First-principles data

| Formula | Symmetry | System | Theory | Result |
|---|---|---|---|---|
| MoO4Ta(110) slab | I41md, no. 109 | film 9.7 angstroms in thickness | r2SCAN+D3(BJ)-ATM | specific surface energy 1.53 J m-2 |
| Si2Ta | P3112, no. 151 | Zn-on-Si substitution, 1-in-18 replacement | PBEsol | density of states within about 0.4 eV of the Fermi energy 0.283 states/eV per atom |
| BaAuP | P-3m1 | - | HSE06 | density of states within about 0.4 eV of the Fermi energy 0.079 states/eV per atom |
| Fe2Ni6Pd | - | film, in (001) orientation,, around 7 Å in thickness, indices relative to the ordered structure's axes, outermost Ni exchanged for Mn | PBEsol | mean nearest-neighbor separation 2.468 Å; thickness between the outermost atoms 6.646 Å; distance from a substituted site to the nearest host atom in the film 2.475 Å |
| Al3As3InSb(010) slab | Cm, no. 8 | film 8.3 angstroms in thickness | LDA | theoretical E_g 1.10 eV |
| CdGaPd6 | P-6m2, no. 187 | - | PBEsol | E_form -0.34 eV atom⁻¹ |
| Rh2ScZr | P4/mmm, no. 123 | Nb-on-Sc substitution, 1-in-8 replacement | r²SCAN | cell parameter a 4.491 Å; c lattice constant 3.386 Å; average distance from the dopant site to its 8 nearest neighbors 2.859 Å; lattice volume change on a per-atom basis -0.513 % |
| SrIr2Si2 | I4/mmm | neutral Si-on-Ir antisite, 45-atom cell | r2SCAN-L | density of states within about 0.4 eV of the Fermi energy 0.329 states/eV per atom |
| AlMoRh2(110) slab | P4/mmm, no. 123 | film 9.9 angstroms in thickness | r2SCAN+D3(BJ)+SOC | density of states within about 0.2 eV of the Fermi energy 0.714 states/eV per atom |
| SSc2Se | R3m, no. 160 | - | mTASK | theoretical E_g 0.00 eV |
| Ge3Sc5 | P63/mcm, no. 193 | Na-on-Sc substitution (15-fold site), 1-in-20 replacement | vdW-DF-C09 | density of states within about 0.4 eV of the Fermi energy 0.663 states/eV per atom |
| Al2LaSi2 | I4/mmm, no. 139 | neutral La vacancy, calculated in a cell of 45 atoms | HISS | density of states within about 0.4 eV of the Fermi energy 0.318 states/eV per atom |
| MoNNa5O4 | Cmcm, no. 63 | Ge-on-N substitution, 1-in-4 replacement | AK13 | total spin magnetic moment of the cell 1 μ_B; largest atomic spin magnetic moment 0.392 μ_B |
| C2GeInSc4 | P-6m2, no. 187 | neutral Ge-on-C antisite, relative to the pure elements, supercell of 32 atoms | r²SCAN | formation enthalpy 2.47 eV |
| Y3PdIn5 | P31m | neutral In-on-Y antisite, 27-atom cell | HSE06 | density of states within about 0.4 eV of the Fermi energy 0.291 states/eV per atom |
| HfSe2Te4TiZr | Cm, no. 8 | - | LDA | density of states within about 0.4 eV of the Fermi energy 0.352 states/eV per atom |